First-principles data

[GGA-PBEsol] α-cristobalite SiO2(101) with a single-silanol density of 4.9 nm⁻², band of the rock of CH3 bonded to Si (the highest in wavenumber of 3 such; 3 modes per cell) at the reacting site before the step O-SiMe3* + InMe3 → O-InMe2* + SiMe4 (earlier: SiMe3(NMe2) binds at O-H and loses NMe2 as HNMe2), cell area 1.6 nm² (remark: not checked against measurements): absolute IR intensity A per cell (E-field perpendicular to the surface) = 48 km/mol
[rev-vdW-DF2] amorphous InGaZnO4 with 6.9 OH per nm², band of the Mo-Cl stretch of Cl bonded to Mo (mixed with the In-O stretch of OH bonded to Ga and In; one mode per cell) at the reacting site before the step O-H* + O-MoO2Cl* → (O)2MoO2* + HCl (earlier: MoO2Cl2 binds at O-H and loses Cl as HCl), 1.2 nm² cell (remark: not checked against measurements; one small patch, and a learned potential made the glass; less sure, as it couples to atoms that were held): absolute IR intensity A per cell (E-field perpendicular to the surface) = 2.7 km/mol
[r²SCAN+rVV10] (0001) surface of β-Si3N4 bearing 6.0 NH2 and 6.0 NH per square nanometer, band of the torsion of CH3 bonded to C (one mode per cell) at the reacting site after the step N-H* + Mo(NtBu)2(NMe2)2 → N-Mo(NtBu)2(NMe2)* + HNMe2, cell area 1.5 nm² (remark: not checked against measurements; the product may have lower forms): absolute IR intensity A per cell (E-field perpendicular to the surface) = 0.1 km/mol
[GGA-PBEsol] otherwise hydrogen-terminated Si(110) surface, band of the Si-H stretch of SiH bonded to three Si (one mode per cell) beside the reacting site before the step SiH2Cl2(g) → SiHCl2* + H* (at two bonded surface atoms (bare Ge and bare Ge)), cell area 1.3 nm² (remark: not checked against measurements): absolute IR intensity A per cell (E-field perpendicular to the surface) = 9.3 km/mol